Simulation summary

Formula, System, Method, Remark, Result
V_O–2H complex near the o-Hf0.5Zr0.5O2(100)/a-SiO2 interface, "orthorhombic Hf0.5Zr0.5O2 side, distance to interface 1 = 3.0 Å", HSE06, one site in one model; the passivant doesn't stay bonded at the defect; its depth differs with its charge; this method missed its lab check, isotropic Hf-177 hyperfine coupling of the atom with the most spin (charge state +3) 95.1 MHz
V_O + H near the interface of m-HfO2(001) on amorphous SiO2, at a depth of 5.9 Å in monoclinic HfO2 from interface 1, HSE06, one site in one model; the passivant doesn't stay bonded at the defect; its depth differs with its charge; this method missed its lab check, isotropic Hf-177 hyperfine coupling of the atom with the most spin (charge state +2) 158.3 MHz